{"compound": "Y2CBr2", "space_group": "P3m1", "method": "r2SCAN+rVV10", "volume [Å³ per atom]": 23.6}
{"compound": "PdBi", "space_group": "P6/mmm", "method": "DFT-PBE", "energy of formation [eV per atom]": -0.18}